Simulation summary

[DFT (PBE)] VWO₄ (010) (#65), 6.7 Å thick film (remark: doubtful: it includes the strain energy of another functional's geometry): surface formation energy = 0.67 J/m²
[DFT (PBEsol)] PtCoNi2Si4 (Pm): lattice constant a = 5.181 Å, unit cell dimension b = 3.361 Å, c = 5.745 Å, D_calc = 8.031 g/cm3, nearest-neighbor distance averaged over all atoms = 2.292 Å, mean bond length at the Pt site for 10-fold coordination = 2.559 Å
[DFT-LDA] C40 NbSi₂ (#180): DOS near EF (about ±0.4 eV) = 0.323 states/eV per atom
[DFT-LDA] Sn₂Ni₂ZrHf (#160), neutral zirconium-on-nickel antisite (next to 1 Hf, 4 Sn and 3 Zr), simulation box of 24 atoms: mean outward relaxation of the nearest neighbours around the defect = 0.154 Å, maximum displacement of a host atom from its unrelaxed position = 0.210 Å
[PBE+D3(BJ)] GaIn₂Se₃ (#8), atomically thin sheet, 2 ML: nearest-neighbor distance averaged over all atoms = 2.580 Å, thickness d from the bottommost to the topmost atom = 13.61 Å, mean interlayer distance = 8.230 Å
[DFT (PBE)] α-quartz GeO₂: calculated largest Eg near the Fermi energy = 3.222 eV, calculated energy gap between occupied and unoccupied states = 3.222 eV; vs experimental value: band gap 6.6 eV (hexagonal, quartz type)
[vdW-DF-cx] CuRu3 (Pm-3m), (111) surface, 6.5 Å film (remark: doubtful): workfunction = 4.99 eV
[DFT (PBEsol)] ferroelectric NbLiO₃ (11-20) (#161), 7.6 Å thick film: VBM depth below vacuum = 7.30 eV
[vdW-DF-cx] HfTe₂ (#164), atomically thin sheet, 4 ML: calculated electronic band gap = 0.00 eV
[rev-vdW-DF2] Hf₂SSe₂Te (#6), atomically thin sheet, 1-layer (remark: doubtful): workfunction = 5.02 eV
[DFT (PBE)] In₅N₂P₃ (100) (#44), 3.9 Å thick film: conduction band minimum below the vacuum level = 3.89 eV
[DFT (PBEsol)] Al₂NiRu (#123): DOS near EF (about ±0.4 eV) = 0.367 states/eV per atom
[DFT (PBEsol)] A-type Sc₂O₃ (0001), 5.5 Å thick film: VBM depth below vacuum = 7.13 eV
[DFT (PBEsol)] Cu2Sb-type AlMnGe (100) (#129), 3.8 Å thick film: workfunction = 4.55 eV
[r2SCAN meta-GGA] Sr2VO4, (001) film, about 13 Å thick, with Ba for the outermost Sr: magnetic moment = 0.14 μB per atom
[DFT (PBEsol)] Al₄SbAs₂P (#111): D_calc = 3.597 g/cm3, nearest-neighbor distance averaged over all atoms = 2.450 Å, lattice constant a = 5.745 Å, c = 5.741 Å, mean bond length at the As site for 4-fold coordination = 2.476 Å, mean bond length at the Sb site for 4-fold coordination = 2.592 Å